According to rev-vdW-DF2, the reaction CHNH* → CNH* + H* on Si-terminated CoSi2(111) (remark: the barrier may be too low, as DFT didn't follow the whole path) has a TS C···H distance (bond cleavage) of 1.51 angstrom, a rigid-slab imaginary frequency at the first-order saddle point, given as a positive number of 679 1/cm, a net Bader charge of the adsorbate at the transition state of -1.35 e and an E_ZPE(TS) − E_ZPE(IS) of -0.17 eV.

At the rev-vdW-DF2 level, the reaction cyclo[CH(O)CHCHCHCH]* + O* → cyclo[CCH(O)CHCHCH]* + OH* on Ru(10-15) shows a TS C···H distance (bond cleavage) of 1.38 angstrom, a H-O bond length in the transition state (forming bond) of 1.32 angstrom, a rigid-slab imaginary frequency at the first-order saddle point, given as a positive number of 1441 1/cm, a net Bader charge of the adsorbate at the transition state of -1.65 e and an E_ZPE(TS) − E_ZPE(IS) of -0.18 eV.

At the rev-vdW-DF2 level, the decomposition of chemisorbed or physisorbed CH3CHCH2 to surface-bound CH3CHCH and H on Al/Co-terminated CoAl(110) shows a TS C···H distance (bond cleavage) of 1.68 angstrom, a rigid-slab imaginary frequency at the first-order saddle point, given as a positive number of 697 1/cm, a net Bader charge of the adsorbate at the transition state of -0.75 e and an E_ZPE(TS) − E_ZPE(IS) of -0.13 eV.

At the rev-vdW-DF2 level, the splitting of surface-bound CCHCHCHC into surface-bound CCHCHCC and H on the Al/Ni-terminated (110) face of NiAl already carrying 8.5 adsorbed oxygen atoms per square nanometer (lateral cell area: 0.94 nm²) (remark: the surface itself rearranges; the layer rearranges into a higher form than its reference, and a lower one may exist) shows a TS C···H distance (bond cleavage) of 1.49 angstrom, a rigid-slab imaginary frequency at the first-order saddle point, given as a positive number of 1104 1/cm, a net Bader charge of the adsorbate at the transition state of -2.35 e and an E_ZPE(TS) − E_ZPE(IS) of -0.20 eV.